Calculated properties

| Compound | Space group | Functional | Result |
|---|---|---|---|
| TiPd₅Pt₆ | No. 71 | DFT (r2SCAN) | nearest neighbours (Pd–Pt) 2.72 Å; nearest neighbours (Ti–Pt) 2.72 Å; nearest neighbours (Pd–Pd) 2.74 Å |
| TiNb₅ | No. 65 | DFT (r2SCAN) | nearest neighbours (Nb–Nb) 2.80 Å; nearest neighbours (Ti–Nb) 2.86 Å |
| NiO2 | P63/mmc | r2SCAN+U+rVV10 | nearest neighbours (Ni–O) 1.86 Å |
| Fe₃Rh₂Pd₃ | No. 47 | DFT (r2SCAN) | nearest neighbours (Fe–Rh) 2.56 Å; nearest neighbours (Fe–Pd) 2.60 Å; nearest neighbours (Pd–Pd) 2.70 Å |
| GaAlS2 | C2/c | r2SCAN+rVV10 | nearest neighbours (Al–S) 2.24 Å; nearest neighbours (Ga–S) 2.81 Å |
| TiSb | Cmcm | DFT (r2SCAN) | nearest neighbours (Ti–Sb) 2.69 Å |
| HfTiMn₄ | No. 160 | DFT (r2SCAN) | nearest neighbours (Mn–Mn) 2.46 Å; nearest neighbours (Ti–Mn) 2.85 Å; nearest neighbours (Hf–Mn) 2.86 Å |
| Na₂BiSbO₄ | No. 5 | DFT (r2SCAN) | nearest neighbours (Sb–O) 1.96 Å; nearest neighbours (Bi–O) 2.11 Å; nearest neighbours (Na–O) 2.31 Å |
| Ba₃CaLa₂Cu₆O₁₄ | No. 35 | DFT (r2SCAN) | nearest neighbours (Cu–O) 1.83 Å; nearest neighbours (Ca–O) 2.43 Å; nearest neighbours (La–O) 2.47 Å; nearest neighbours (Ba–O) 2.73 Å |
| C₁₈H₁₆FNO₂S₂ | No. 2 | r2SCAN+rVV10 | nearest neighbours (C–H) 1.08 Å; nearest neighbours (C–N) 1.30 Å; nearest neighbours (C–F) 1.35 Å; nearest neighbours (C–C) 1.38 Å; nearest neighbours (O–S) 1.45 Å; nearest neighbours (C–S) 1.73 Å |
| Fr₂MgSe₂ | No. 72 | r2SCAN+rVV10 | nearest neighbours (Mg–Se) 2.60 Å; nearest neighbours (Fr–Se) 3.70 Å |
| RbBiMo2O8 | P21/c | DFT (r2SCAN) | nearest neighbours (Mo–O) 1.71 Å; nearest neighbours (Bi–O) 2.26 Å; nearest neighbours (Rb–O) 2.83 Å |
| Ba₂Mg₆Zn | No. 12 | DFT (r2SCAN) | nearest neighbours (Mg–Zn) 2.76 Å; nearest neighbours (Mg–Mg) 3.00 Å; nearest neighbours (Ba–Zn) 3.56 Å |
| Lu3TaO7 | P-1 | DFT (r2SCAN) | nearest neighbours (Ta–O) 1.95 Å; nearest neighbours (Lu–O) 2.14 Å |
| CmTe₂ | No. 129 | r2SCAN+rVV10 | nearest neighbours (Te–Te) 3.15 Å; nearest neighbours (Cm–Te) 3.22 Å |
| ZrPd₂Al₃ | No. 191 | DFT (r2SCAN) | nearest neighbours (Pd–Al) 2.56 Å; nearest neighbours (Zr–Pd) 3.03 Å |
| Ni5Rh6Pt | Cmmm | DFT (r2SCAN) | nearest neighbours (Ni–Rh) 2.57 Å; nearest neighbours (Ni–Ni) 2.58 Å; nearest neighbours (Ni–Pt) 2.65 Å |
| MgPd₄Ga₂Al | No. 166 | DFT (r2SCAN) | nearest neighbours (Pd–Al) 2.54 Å; nearest neighbours (Pd–Ga) 2.61 Å; nearest neighbours (Mg–Pd) 2.72 Å |
| C₆H₆IN | No. 145 | r2SCAN+rVV10 | nearest neighbours (H–N) 1.01 Å; nearest neighbours (C–H) 1.08 Å; nearest neighbours (C–C) 1.38 Å; nearest neighbours (C–N) 1.38 Å; nearest neighbours (C–I) 2.11 Å |
| Sr2Pd4Ga3Si | P-4m2 | DFT (r2SCAN) | nearest neighbours (Pd–Ga) 2.52 Å; nearest neighbours (Pd–Si) 2.52 Å; nearest neighbours (Sr–Pd) 3.33 Å |
| Mg₂Ni₇ | No. 12 | DFT (r2SCAN) | nearest neighbours (Ni–Ni) 2.31 Å; nearest neighbours (Mg–Ni) 2.70 Å |
| CaMn₄Se₈ | No. 166 | DFT (r2SCAN) | nearest neighbours (Mn–Se) 2.52 Å; nearest neighbours (Ca–Se) 2.92 Å |
| Sc₈P₃OS₄ | No. 166 | DFT (r2SCAN) | nearest neighbours (Sc–O) 2.45 Å; nearest neighbours (Sc–P) 2.55 Å; nearest neighbours (Sc–S) 2.62 Å |
| tetragonal niobyl phosphate | - | DFT (r2SCAN) | nearest neighbours (P–O) 1.53 Å; nearest neighbours (Nb–O) 1.76 Å |